- fluorite-type PtSn2 (Fm-3m, #225), in the unit cell of PtIn2: PBE electronic density of states near the Fermi level (within about 0.2 eV) 0.345 states/eV per atom, avg. Fermi velocity v_F 8.891 10⁵ m/s
- W3MoSe8 (Imm2): CHGNet 0.3.0+D3(BJ) (machine-learned potential) volume per atom 20 Å^3/atom
- KNaTe (Pnma, #62): PBEsol lowest optical phonon frequency at Γ (imaginary shown as negative) 53.40 1/cm, average ε_∞ 4.523, directionally averaged long-wavelength refractive index 2.127
- Co3NiFe4 (Im-3m, #229): MACE-MPA-0 (machine-learned potential) volume per atom 12 Å^3/atom
- K2Na2OI2 (I4/mmm): PBEsol mass density 3.106 g cm⁻³, avg. NN distance r_NN 2.584 Å, lattice parameter a 5.212 Å, c 15.51 Å, average first-shell bond length around the I site 3.097 Å
- YGaAlN3 (P3m1, #156): PBE mass density 5.733 g cm⁻³, avg. NN distance r_NN 2.183 Å, lattice parameter a 3.164 Å, c 7.603 Å, average distance from the Ga site to its 6 nearest neighbors 2.195 Å
- Ba2PbWO6 (I4/m, #87): HSE06@PBE theoretical minimum direct band gap 3.173 eV
- ordered Ga0.5Al0.5As (Cm, #8), P1 ordering: PBE volume per atom 24 Å^3/atom